Calculated properties

Q: What does r²SCAN give for Sc7CrB16 (P6/mmm)?
A: The density is 3.85 g/cm³, the energy above competing phases is 21 meV/atom, the cohesive energy is 6.27 eV/atom and the states at Fermi level is 0.24 per eV per atom.

Task: estimate the r²SCAN result for U2Co3Al9 (Cmcm).
Answer: density 6.79 g/cm³, energy above competing phases 21 meV/atom, cohesive energy 4.48 eV/atom and states at Fermi level 0.35 per eV per atom

Task: estimate the r²SCAN result for the (101) surface of CePt2Au3 (Imm2).
Answer: surface energy 1.2 J/m2

Task: estimate the RPA, on RPBE's structures result for a (111) slab of LaHg2Bi (P4/mmm) (remark: relaxed again to a volume 9% larger than its try's).
Answer: adsorption energy of OH in the RPA -0.90 eV

Task: estimate the r²SCAN result for an O interstitial in MgCu5 (R32).
Answer: binding energy of one added O atom 1.24 eV, volume that one added O atom takes up 10.3 Å³ and change of the cell's net moment with one O atom added 0.00 μB

Q: What does the study of adsorption in HSE06+D4 (starting from r2SCAN's structures) give for the (112) surface of CaPd4P3 (P4/mmm)?
A: The adsorption energy of O by HSE06+D4 is 0.03 eV.

Task: estimate the r2SCAN+rVV10 result for B6As (R-3m).
Answer: lowest optical vibration at Γ 238 cm⁻¹ and highest vibration at Γ, with the longitudinal shift 1026 cm⁻¹

Task: estimate the r²SCAN result for Mg4Ti5MoO16 (P1).
Answer: volume 11 Å³/atom